Simulation summary

Formula & Space group & Case & Functional & Remark & Result \\
\hline
chlorinated monoclinic HfO2(-111), with 9.2 Cl per nm² & - & reaction HfH* + 3 Cl* → Hf vacancy + HfHCl3(g) at a top Hf atom (originally bonded to 4 O and 3 Cl), 1.31 nm² cell & HSE06-D3(BJ)//r²SCAN+rVV10 & not checked against measurements; includes the strain of a crowded layer; may include a rearrangement of the surface & desorption energy of the etch product 3.10 eV \\
InGaZnO$_4$ & P2/m & vacancy–vacancy complex (VIn–VO), Ga and Zn ordered in rows, charge 0, spin 1/2, on the In site with 6 O at a mean 2.19 Å and the O site with 3 In and 1 Zn at a mean 2.12 Å, about Cs symmetry, nucleus: Zn with 5 O at 1.97 to 2.20 Å, 2.02 Å from the atom with the most spin & HSE06 hybrid DFT & - & quadrupole coupling eQVzz/h of ⁶⁷Zn -7.58 MHz; field-gradient asymmetry η 0.56; net spin on the atom (in its Voronoi cell) 0.007 electrons; net s spin on the atom (in its PAW sphere) -0.004 electrons; net p spin on the atom (in its PAW sphere) -0.004 electrons; net d spin on the atom (in its PAW sphere) 0.015 electrons \\
gas-phase dissociation RhCp(C2Me2)(CO)⁺ → Rh(C2Me2)(CO) + Cp⁺ & - & C2Me2: 2-butyne & ωB97M-V//ωB97X-D3(BJ) & not checked against measurements & dissociation energy at 0 K 5.01 eV \\
Br atom loss from gaseous POBr to form PO & - & - & CCSD(T)//ωB97X-D3(BJ) & not checked against measurements & bond dissociation energy at 0 K 3.01 eV \\
gaseous ZrCpCl & - & name: chloro(cyclopentadienyl)zirconium & CCSD(T)//ωB97X-D3(BJ) & not checked against measurements & vertical ionization energy 6.42 eV; adiabatic ionization energy 6.39 eV; vertical electron affinity 0.70 eV \\
w-Al$_{0.67}$Sc$_{0.33}$N:Ga with Ga at 8.33% of cation sites & - & stress-free, one quasi-random Al28Sc16Ga4N48 cell & HSE06 hybrid DFT & the same calculation in r2SCAN+rVV10 missed its lab check & electromechanical coupling kt² 19.9 % \\
gaseous SnMeBr3 & - & name: tribromo(methyl)tin & ωB97M-V//ωB97X-D3(BJ) & - & Br 4p share of the orbital emptied by vertical ionization 69 %; C 2p share of the orbital emptied by vertical ionization 25 %; root-mean-square radius of the orbital emptied by vertical ionization 2.5 Å \\
Ga$_2$O$_3$ glass & - & reaction Ga-O + H2O → Ga-OH + H-O of one molecule with one Ga-O bond, at one 1.89 Å bond picked for a low transition state, with the attacked Ga bonded to 5 O, and the leaving O to 3 Ga at angles of 103° and 118° to the bond & r²SCAN on r²SCAN+rVV10 geometries & barely checked against measurements; a learned potential made the glass; probably about 0.2 eV too low, to judge by coupled cluster on molecules; the search is unsure in glasses with a metal & transition-state energy (relative to the free gas and the empty glass) -0.39 eV \\
ZrO$_2$ (monoclinic, P21/c) & - & stress-free & DFT-LDA & not checked against measurements & energy relative to the polar Pca21 phase -39.5 meV per formula unit \\
the gas-phase reaction [Y(iPr)3]2 → 2 Y(iPr)3 & - & - & a collision-limit estimate on PBE0-D3(BJ) & not checked against measurements & log10 of an upper bound on the high-pressure rate constant in s⁻¹ (200 °C) -0.9; log10 of an upper bound on the high-pressure rate constant in s⁻¹ (300 °C) 2.8; log10 of an upper bound on the high-pressure rate constant in s⁻¹ (400 °C) 5.4 \\
reaction CoCp(CO)2(g) + 3 SiH2Cl2(g) → CoSi2(s) + SiCl2(g) + 5/2 C2H2(g) + 2 CO(g) + H2(g) + 4 HCl(g) & - & - & ωB97M-V with measured sublimation enthalpies and rev-vdW-DF2's formation energy of the solid & this method missed its lab check & reaction enthalpy at 298 K 7.58 eV \\
zinc-blende AlP & - & - & rev-vdW-DF2 & has imaginary modes & highest phonon frequency, without LO-TO splitting 436 cm-1; zero-point energy 0.055 eV/atom; vibrational entropy at 298 K per mole of formula units 43.2 J/(mol K) \\
P21/c HfO$_2$ co-doped with 6.25% Y and 6.25% Sc on the cation sublattice, charge-compensated by vacancies on 3.12% of O sites & - & stress-free, one quasi-random Hf28Y2Sc2O62 cell & r2SCAN meta-GGA & - & mean static permittivity (at fixed strain) 17.3; lowest principal static permittivity (at fixed strain) 14.9; middle principal static permittivity (at fixed strain) 17.7; highest principal static permittivity (at fixed strain) 19.1 \\
gaseous (ethyldimethylamine)trihydridoaluminium (AlH3(NEtMe2)) & - & Al atom (bonded to 3 H and N), isolated molecule & r²SCAN ΔSCF on r²SCAN+rVV10 geometries & its lab check passed, but lacked some of these elements & core-level Al 2p3/2 binding-energy shift (relative to Al bonded to 3 Cl in gaseous AlCl3) -4.23 eV; initial-state part of the Al 2p3/2 shift (relative to Al bonded to 3 Cl in gaseous AlCl3) -4.06 eV; final-state (screening) part of the Al 2p3/2 shift (relative to Al bonded to 3 Cl in gaseous AlCl3) -0.17 eV \\
PH$_3$ adsorbed on W(110)-(2×1)-O with 0.5 ML O in threefold hollows & - & coverage 0.88 per nm², intact & rev-vdW-DF2 & at best metastable, as a reacted form is lower in r2SCAN+rVV10 & shortest bond from adsorbate P to surface W 2.50 Å \\
As dangling bond (back-bonded to two Ga) near the Al$_2$O$_3$/As-terminated GaAs(001) interface & - & 0.7 Å into the GaAs from interface 1, the upper As-terminated (001) face of GaAs against Al2O3 & HISS & one site in one model; a metastable level in HSE06; the same calculation in HSE06 failed its lab check on Si and SiC & transition level above valence band of GaAs (+1/0) 1.21 eV; transition level above valence band of GaAs (0/-1) 0.85 eV \\